Task: estimate the PET-MAD-S 1.6 (machine-learned potential) result for orthorhombic Hf3TaSiC in Aem2.
Answer: B_0 160 GPa

Task: estimate the r²SCAN result for HfZrMnSi2 in C2/m.
Answer: formation enthalpy -0.7 eV/atom

Task: estimate the r²SCAN result for the (10-10) hexagonal V2ZnN surface in P6_3/mmc (12.4 Å thick film).
Answer: ⟨d_NN⟩ 2.111 Å, film thickness t from the outermost nuclear positions 10.98 Å and shortest interatomic distance 1.926 Å

Q: What does MS-B86bl give for the (010) monoclinic In5P4Sb surface in Cm (8.5 Å thick film)?
A: The electron affinity χ is 3.6 eV.

Q: What does MACE-MPA-0 (machine-learned potential) give for Bi substituting for Sb (site 4 of 7) in In5Al3PSb7 in Pm (1 in 14)?
A: The substitution energy is 0.4 eV.

Task: estimate the GGA-PBEsol result for the (11-20) rhombohedral MgCd2HgTe4 surface in R3m (9.2 Å thick film).
Answer: electron affinity χ 3.9 eV

Q: What does PET-MAD-S 1.6 (machine-learned potential) give for hexagonal TiZnGa in P6_3/mmc?
A: The single-crystal elastic constant C44 is 72.51 GPa, the Poisson's ratio from the Hill-averaged bulk and shear moduli is 0.239, the longitudinal acoustic velocity (polycrystalline average) is 5.280 km s⁻¹, the aggregate shear-wave velocity V_S is 3.093 km s⁻¹ and the elastic Debye temperature θ_D is 412.4 K.

Task: estimate the LDA result for Sb substituting for Se (next to 3 Cd and 1 Zn) in Cd2HgZn2Se5 in R3m (1 in 20) (remark: doubtful: the moment doesn't fit the electron count, so bands are partly filled on this k-mesh).
Answer: total spin magnetic moment of the cell 0.630 Bohr magnetons and highest spin moment of any atom 0.308 Bohr magnetons

Task: estimate the WC result for the (110) tetragonal InAlP2 surface in I-42d (4.0 Å thick film).
Answer: electron affinity χ 3.6 eV

Q: What does PBEsol+D3(BJ) give for the (10-10) surface of In2S3 in R-3c (7.6 Å film) (remark: doubtful: it includes the strain energy of another functional's geometry)?
A: The surface formation energy is 0.7 J m-2.

Q: What does GGA-PBEsol give for monoclinic Ca3Pd4Sn2 in C2/m (remark: doubtful)?
A: The near-Fermi-level density of states (DOS, window half-width ≈ 0.4 eV) is 0.456 states/eV per atom.

Task: estimate the HSE result for monoclinic CdSbSe2I in C2/m.
Answer: shortest interatomic distance 2.586 Å

Task: estimate the HSE result for Ca(Mg) (next to 8 Pt and 4 Zn) in monoclinic Mg3Pt4Zn in C2/m (substituted fraction x = 1/12).
Answer: near-Fermi-level density of states (DOS, window half-width ≈ 0.4 eV) 0.200 states/eV per atom

Task: estimate the BEEF-vdW result for Li(Hg) (site 3 of 3) in triclinic Cd2Hg3Zn2Te7 in P1 (substituted fraction x = 1/6) (remark: doubtful: it includes the strain energy of another functional's geometry).
Answer: substitution energy -1.1 eV

Q: What does LDA give for cubic KSrRhH6 in F-43m?
A: The conduction-band effective mass is 0.58 mₑ.

Task: estimate the HSE result for Sn substituting for Al in Sr3NiAl3Ge2 in P-62m (11.1% Sn).
Answer: near-Fermi-level density of states (DOS, window half-width ≈ 0.4 eV) 0.300 states/eV per atom

Q: What does HLE17 give for V(Ge)× in orthorhombic KNaGeO3 in Pna2_1 (supercell of 48 atoms)?
A: The total spin magnetic moment of the cell is 1.992 Bohr magnetons and the highest spin moment of any atom is 0.849 Bohr magnetons.

Q: What does rVV10 give for a two-dimensional (2D) nanosheet of monoclinic W2S3Te in Cm (2L)?
A: The calculated VBM–CBM gap is 0.5 eV.

Task: estimate the HSE12 result for cubic Sc6Al2O in Fm-3m.
Answer: near-Fermi-level density of states (DOS, window half-width ≈ 0.4 eV) 0.739 states/eV per atom

Task: estimate the TASK result for orthorhombic Y2MnSe2S2 in Imma (remark: doubtful: the differences between the cells may be largely numerical noise or rounding).
Answer: total magnetic moment per atom 0.7 μB per atom

Task: estimate the HSE result for the (10-10) hexagonal Y2PdAs2 surface in P6_3mc (3.7 Å thick film) (remark: doubtful: it includes the strain energy of another functional's geometry).
Answer: surface formation energy 1.3 J m-2

Q: What does SOGGA give for the (11-20) surface of La2Pt2SbP in P3m1 (8.8 Å film)?
A: The electron affinity χ is 3.6 eV.

Q: What does GGA-PBEsol give for the (100) surface of BaSiTe3 in P-1 (5.6 Å film)?
A: The ionization potential is 4.7 eV.

Q: What does r²SCAN give for V(Mn)× in orthorhombic Mn2FePt2Ni7 in Cmmm (supercell of 24 atoms)?
A: The avg. 1NN radial relaxation around the defect (+ outward, − inward) is -0.035 Å and the maximum host-atom displacement is 0.059 Å.